Simulation summary

Task: estimate the r²SCAN+rVV10 result for CsTlSiS3 (#12).
Answer: formation energy -1.03 eV per atom

Q: What does rev-vdW-DF2 give for Nb3WTe2S6 (#44)?
A: The formation energy is -0.88 eV per atom.

Task: estimate the r2SCAN result for PtCuGa4 (P4/mmm).
Answer: formation energy -0.36 eV per atom

Q: What does r2SCAN give for TaNb2VTe8 (#160)?
A: The formation energy is -0.47 eV per atom.

Task: estimate the r2SCAN result for Fe2CoB2 (#65).
Answer: formation energy -0.18 eV per atom

Q: What does r2SCAN give for Sm3Mg4Ga4 (#71)?
A: The formation energy is -0.53 eV per atom.

Q: What does r²SCAN+rVV10 give for ZnSiBi2 (#115)?
A: The formation energy is 0.25 eV per atom.

Task: estimate the r²SCAN+rVV10 result for NdTmTe3 (#62).
Answer: formation energy -1.59 eV per atom

Q: What does r2SCAN give for Ta2B (#140)?
A: The formation energy is -0.59 eV per atom.

Q: What does HSE06 give for stannite Cu2HgGeTe4 (I-42m)?
A: The formation energy is -0.23 eV per atom.

Q: What does rev-vdW-DF2 give for α-NaFeO2-type SrHfN2 (#166)?
A: The formation energy is -1.56 eV per atom.

Task: estimate the r2SCAN result for MgGa2SiN4 (#31).
Answer: formation energy -1.00 eV per atom